First-principles data

| compound | space group | system | theory | remark | result |
|---|---|---|---|---|---|
| beta-USi2 | P6/mmm | +2% biaxial strain in the (10-10) plane | DFT-r2SCAN | - | lowest Γ-point phonon frequency excluding acoustic modes (imaginary reported as negative) 157.9 cm^-1 |
| B4NP2As | No. 25 | - | DFT-PBEsol | - | lowest Γ-point phonon frequency excluding acoustic modes (imaginary reported as negative) 142.1 cm^-1 |
| BiLi2TlCl6 | No. 148 | under 1 GPa | DFT (LDA) | - | calculated direct band gap 3.082 eV |
| ReRbO3Cl | No. 11 | - | DFT-PBEsol | doubtful: it relaxed to a cell whose proportions differ from the given one's by over 8% | N(E) within ~0.4 eV of E_F 0.297 states/eV per atom; spin polarization around the Fermi energy -2.49 %; highest spin moment of any atom 0.105 Bohr magnetons |
| RhRu7 | No. 187 | - | GFN1-xTB (tight binding) | - | cell volume per atom 14.1 Å³ per atom |
| SnCuO3 | No. 148 | - | DFT-PBEsol | - | net magnetization 0.20 μ_B/atom |
| tetragonal YC2 | - | under +5.4% shear between [100] and [001] | DFT-r2SCAN | - | N(E) within ~0.2 eV of E_F 0.248 states/eV per atom; average electron speed at the Fermi level 9.401 10⁵ m/s; energy difference ΔE with respect to the unstrained lattice 1.576 meV atom⁻¹; tangential stress 0.657 GPa |
| C6H14P4O4Te2 | No. 2 | ε_biax = +2.4% in the (001) plane, all other strains zero | HSE06+D3(BJ) | - | calculated direct band gap 1.322 eV; directional harmonic mean hole mass ⟨1/m_h*⟩⁻¹ 2.480 m_e |